Computed values

## RbHgF4 (No. 15)
r2SCAN meta-GGA results
computed least direct gap: 1.00 eV
computed band gap with spin-orbit coupling: 0.97 eV

## MoBr3Cl (C2/m)
HSE06 hybrid DFT results
computed least direct gap: 0.34 eV

## EuScGe2O7 (C2)
HSE06 hybrid DFT results
computed least direct gap: 3.54 eV

## Na3Li3HgBr8 (R-3m)
HSE06 hybrid DFT results
computed least direct gap: 2.99 eV
computed band gap with spin-orbit coupling: 2.95 eV
computed least direct gap with spin-orbit coupling: 2.95 eV

## In2CrSnCl6 (No. 2)
HSE06 hybrid DFT results
computed least direct gap: 2.55 eV
computed band gap with spin-orbit coupling: 2.48 eV

## Cs3RbV2O7 (C2/m)
HSE06 hybrid DFT results
computed least direct gap: 5.21 eV
computed band gap with spin-orbit coupling: 5.17 eV

## Mn3FeCr2(PO4)6 (P1)
HSE06 hybrid DFT results
computed least direct gap: 2.77 eV

## Li3CeSe3 (No. 148)
HSE06 hybrid DFT results
computed least direct gap: 3.73 eV

## BiMgMnO6 (No. 2)
HSE06 hybrid DFT results
computed least direct gap: 1.33 eV
computed band gap with spin-orbit coupling: 1.29 eV

## Mg2C3 (No. 58)
GW (G0W0@r2SCAN) results
computed least direct gap: 4.18 eV
quasiparticle weight at valence top: 0.77
quasiparticle weight at conduction bottom: 0.80

## RbTlGeOSe2 (C2/m)
HSE06 hybrid DFT results
computed least direct gap: 2.75 eV
computed band gap with spin-orbit coupling: 2.59 eV
computed least direct gap with spin-orbit coupling: 2.62 eV

## C38H30Cl2O2P2Ru (No. 2)
HSE06 hybrid DFT results
computed least direct gap: 3.92 eV
computed band gap with spin-orbit coupling: 3.92 eV

## AgInF6 (No. 148)
HSE06 hybrid DFT results
computed least direct gap: 2.88 eV

## Li2Be2S3 (No. 15)
r2SCAN meta-GGA results
computed least direct gap: 4.43 eV

## CoCr2Ti3(PO4)6 (No. 1)
HSE06 hybrid DFT results
computed least direct gap: 1.86 eV

## TlScSe2 (P63/mmc)
HSE06 hybrid DFT results
computed least direct gap: 2.06 eV
computed band gap with spin-orbit coupling: 0.86 eV
computed least direct gap with spin-orbit coupling: 1.99 eV